First-principles data

KNiVO4 (R-3)
functional: r²SCAN+U
net magnetic moment: 0.00 μB per atom

RbHf4Cl5 (rubidium hafnium chloride) (P2/c)
functional: r²SCAN+rVV10
net magnetic moment: 0.00 μB per atom

Zr25Pd3Ge12 (Ama2)
functional: r2SCAN
net magnetic moment: 0.00 μB per atom

TlSc3S5 (thallium scandium sulfide) (P2_1/m)
functional: r2SCAN
net magnetic moment: 0.00 μB per atom

Ca2GaSb(BO3)4 (P-1)
functional: r2SCAN
net magnetic moment: 0.00 μB per atom

Na2TbAu2Te4 (sodium terbium gold telluride) (C2/m)
functional: r2SCAN
remark: 4f moments left out
net magnetic moment: 0.00 μB per atom

InSb2Se6 (P-31m)
functional: r²SCAN+rVV10
net magnetic moment: 0.00 μB per atom

Ac4Si3 (actinium silicide) (I-43d)
functional: r²SCAN+rVV10
net magnetic moment: 0.00 μB per atom

RuSi2O6 (P42/mnm)
functional: r2SCAN
net magnetic moment: 0.00 μB per atom

Li3IrPd4Cd4In4 (P-43m)
functional: r²SCAN+rVV10
net magnetic moment: 0.00 μB per atom

NaBa2La(CN2)4 (P422)
functional: r2SCAN
net magnetic moment: 0.00 μB per atom

Ba5Cu2Cr2O7Te2 (I4/mmm)
functional: r2SCAN
net magnetic moment: 0.00 μB per atom

V-Ru compound VRu3 (C2/m)
functional: r2SCAN
net magnetic moment: 0.00 μB per atom

Co-Ir-Zn compound Co2Ir3Zn3 (P-6m2)
functional: r2SCAN
net magnetic moment: 0.69 μB per atom

Mo2NiPt3 (Pmmm)
functional: r2SCAN
net magnetic moment: 0.00 μB per atom

La3Mg2Si3 (lanthanum magnesium silicide) (P6_3/mcm)
functional: r²SCAN+rVV10
net magnetic moment: 0.00 μB per atom

Y11AlW12O48 (Cm)
functional: r²SCAN+U
remark: the magnetic order is undecided
net magnetic moment: 0.17 μB per atom

Pt2Ge (P63/mmc)
functional: r2SCAN
net magnetic moment: 0.00 μB per atom

NaSr3SiS3 (P-1)
functional: r2SCAN
net magnetic moment: 0.00 μB per atom

RhGe16F31 (P1)
functional: r²SCAN+D4
net magnetic moment: 0.00 μB per atom

Y-Ru compound Y5Ru3 (I4/mcm)
functional: r2SCAN
net magnetic moment: 0.00 μB per atom

YGe6Te2 (R-3m)
functional: r2SCAN
net magnetic moment: 0.00 μB per atom

Bi2MgO6 (bismuth magnesium oxide) (I4/m)
functional: r2SCAN
net magnetic moment: 0.00 μB per atom

LiTiO(AsO4) (P2_1/c)
functional: r²SCAN+rVV10
net magnetic moment: 0.00 μB per atom